Computed values

According to HSE06@PBE, a (0001) film of SiO2 (about 13 Å thick, with S for the outermost O) has an EA of 3.7 eV.
At the PBE level, Se replacing Br in a sheet of Sc<sub>2</sub>F<sub>3</sub>Br<sub>3</sub> (1 out of 12) (remark: doubtful) shows an EA of 5.2 eV.